Computed values

Formula & Symmetry & Theory & ΔE relative to P63/m [meV per atom] \\
\hline
willemite-II Si3N4 & I-43d & DFT (PBEsol) & 84.05 \\